DFT results

Calculations on an Au-for-Ni substitution (Au_{Ni}) in NiAgCu2 in P4/mmm (1 in every 8 substituted) with AM05 (remark: doubtful: it includes the strain energy of another functional's geometry) yield a substitutional energy of -0.20 eV. With r2SCAN, we obtain for La substituting for Sr (site 3 of 3) in Sr7Bi3O2 in I4/mmm (1 in 14) a lattice constant a of 5.006 Å, a c of 29.10 Å, an average nearest-neighbor distance at the 2-coordinate dopant site of 2.461 Å and a relative change in mean atomic volume of 0.677 %. Calculations on the (001) surface of K5AuI4 in I4/mmm (17.3 Å thin film) with LDA (remark: doubtful: it includes the strain energy of another functional's geometry) yield an E_surf of 0.16 J m⁻². With HSE06, we obtain for Ca4Pd2N in I4/mmm (remark: doubtful: it includes the strain energy of another functional's geometry) an E_f of -0.64 eV/atom.